Calculated properties

r2SCAN with semicore states gives a Zn atom (bonded to 4 O at 1.94 to 2.02 Å) (the 2nd highest in coupling of 3 such) in amorphous oxide of Ga and Zn in the atomic ratio 1:2 (defect-free, quenched sample 2) (remark: such values missed their lab check; a learned potential made the glass) a C_Q(⁶⁷Zn) of -6.0 MHz.